First-principles data

[r²SCAN] BaNdGaO4 [P212121]: vibrational Helmholtz free energy at 50 K = 53 meV/atom, vibrational Helmholtz free energy at 100 K = 51 meV/atom, vibrational Helmholtz free energy at 200 K = 38 meV/atom, vibrational Helmholtz free energy at 298 K = 17 meV/atom, vibrational Helmholtz free energy at 600 K = -88 meV/atom, vibrational Helmholtz free energy at 1000 K = -283 meV/atom